{"compound": "hydroxylated (101) face of α-cristobalite SiO₂ with 4.9 OH nm⁻² present as single silanols", "system": "band of the skeletal bend at CH bonded to two C and Hf (the lower in wavenumber of 2 such; 4 modes per cell) at the reacting site before the step O-Hf(C5H5)2Cl* + H2O → O-Hf(C5H5)2(OH)* + HCl (earlier: HfCp2Cl2 binds at O-H and loses Cl as HCl), 1.6 nm² cell", "method": "r2SCAN+rVV10", "remark": "such values missed their lab check in r2SCAN+rVV10", "intensity-weighted ⟨ν̃_harm⟩ [cm⁻¹]": 627, "harmonic band position after H → D exchange [cm⁻¹]": 554}